Simulation summary

At the r²SCAN level, BiZr3F15 (No. 2) shows a hole eff. mass (15° from [1−10]) of 4.1 m_0 and a hole eff. mass (15° from [110]) of 5.9 m_0.
According to r2SCAN+SOC, AgGaCl4 (No. 112) has an Eg (r2SCAN+SOC) of 3.51 eV.
At the r²SCAN level, ZrCo2GaAl4 (I4/mmm) shows a n(Ga 4p) per atom summed over filled states of 2.1, a band center ε_4p − EF of occupied Ga states of -3.23 eV, a n(Al 3p) per atom summed over filled states of 2.2 and a band center ε_3p − EF of occupied Al states of -3.94 eV.
At the r2SCAN+rVV10 shifted to the HSE06 gap level, C9H10NO12Tb (No. 2) shows a refractive index at 589 nm in a direction 43° from the b axis of 1.58, a refractive index at 589 nm in a direction 35° from the a axis of 1.76 and a n(589 nm) at 37° from c of 1.80.